MnS (R-3m), +1.6% uniaxial strain along [0001], other dimensions held by MACE-MPA-0 (machine-learned potential) => energy relative to the unstrained cell 1.181 meV/atom, uniaxial stress, positive in tension 1.372 GPa
ZnCd₃Se₄ (No. 8), (010) plane strained biaxially by +2%, remaining dimensions unchanged by SevenNet-0 (machine-learned potential) => energy relative to the unstrained cell 7.133 meV/atom, mean in-plane stress, positive in tension 1.945 GPa
α-quartz germanium dioxide (No. 154), ε_[11̄00] = +1.5%, uniaxial by WC => energy relative to the unstrained cell 0.384 meV/atom, uniaxial stress, positive in tension 0.603 GPa
VIn₂PO₈ (No. 38), biaxially strained by +1.2% in the (001) plane by rev-vdW-DF2 => energy relative to the unstrained cell 2.264 meV/atom, mean in-plane stress, positive in tension 2.252 GPa
MoZrHf₂C₄ (No. 12), +1.5% shear, axes [100] and [010] by SevenNet-0 (machine-learned potential) => energy relative to the unstrained cell 1.493 meV/atom, shear stress 2.634 GPa
Ni₄GeSi₃ (No. 146), biaxially strained by -2% in the (0001) plane by PET-OMat-S (machine-learned potential) => energy relative to the unstrained cell 5.408 meV/atom, mean in-plane stress, positive in tension -3.684 GPa
W2Mo (P-3m1), +3% biaxial strain in the (0001) plane by EAM (force field) => energy relative to the unstrained cell 44.97 meV/atom, mean in-plane stress, positive in tension 14.77 GPa
In₆AgNi₃ (No. 156), (112̄0) plane strained biaxially by -3.6%, remaining dimensions unchanged by DFT-PBEsol (remark: doubtful) => energy relative to the unstrained cell 40.68 meV/atom
CdHg2Te3 (C2), -1.5% uniaxial strain along [100] by DFT-PBE => energy relative to the unstrained cell 0.504 meV/atom, uniaxial stress, positive in tension -0.307 GPa
SnGaAlCd₃O₈ (No. 8), biaxially strained by -1% in the (010) plane by DFT-PBE => energy relative to the unstrained cell 1.871 meV/atom, mean in-plane stress, positive in tension -2.137 GPa
gamma-HAlO₂ (No. 36), biaxially strained by +0.8% in the (010) plane by PBE+D3(BJ) => energy relative to the unstrained cell 1.022 meV/atom, mean in-plane stress, positive in tension 2.966 GPa
Pb3ZrTi2O9 (Pm), +4.5% shear strain between [100] and [010] by DFT-PBEsol => energy relative to the unstrained cell 4.399 meV/atom, shear stress 2.637 GPa
WSnO₅ (No. 6), biaxially strained by +0.5% in the (001) plane by DFT-PBEsol => energy relative to the unstrained cell 0.400 meV/atom, mean in-plane stress, positive in tension 1.298 GPa
zinc-blende SiGe (No. 216), +3.6% shear, axes [110] and [001] by DFT-r2SCAN => energy relative to the unstrained cell 6.638 meV/atom, shear stress 2.770 GPa
anatase titanium dioxide, ε_[001] = -1%, uniaxial by DFT (LDA) => energy relative to the unstrained cell 0.468 meV/atom, uniaxial stress, positive in tension -1.123 GPa
Al₅AsSb₄ (No. 160), biaxially strained by +2% in the (0001) plane by DFT-PBEsol => energy relative to the unstrained cell 7.898 meV/atom, mean in-plane stress, positive in tension 2.228 GPa
NaLaTi2O6 (P4/mmm), +0.8% uniaxial strain along [110] by DFT-PBEsol => energy relative to the unstrained cell 0.524 meV/atom, uniaxial stress, positive in tension 2.033 GPa
high quartz (silica), biaxially strained by -0.8% in the (0001) plane by r2SCAN+rVV10 => energy relative to the unstrained cell 0.949 meV/atom, mean in-plane stress, positive in tension -1.182 GPa
SnSi₄C₅ (No. 156), (0001) plane strained biaxially by +1.6%, remaining dimensions unchanged by PET-OMAD-S (machine-learned potential) => energy relative to the unstrained cell 8.599 meV/atom, mean in-plane stress, positive in tension 7.364 GPa
CuCs₂F₆ (No. 225), ε_[111] = -2%, uniaxial by vdW-DF-cx (remark: doubtful) => energy relative to the unstrained cell 9.786 meV/atom, uniaxial stress, positive in tension -0.355 GPa
BiRuO3 (R3c), +0.75% uniaxial strain along [0001] by SevenNet-l3i5 (machine-learned potential) => energy relative to the unstrained cell 0.137 meV/atom, uniaxial stress, positive in tension 0.456 GPa
ZnMgO₂ (No. 12), ε_[010] = +2%, uniaxial by DFT-PBEsol => energy relative to the unstrained cell 2.821 meV/atom, uniaxial stress, positive in tension 4.673 GPa
SnInPt (No. 216), ε_[001] = +2.4%, uniaxial by PET-MAD-S 1.6 (machine-learned potential) => energy relative to the unstrained cell 2.616 meV/atom, uniaxial stress, positive in tension 1.607 GPa
tungsten disulfide (No. 194), biaxially strained by +2% in the (0001) plane by DFT (LDA) => energy relative to the unstrained cell 12.86 meV/atom, mean in-plane stress, positive in tension 5.856 GPa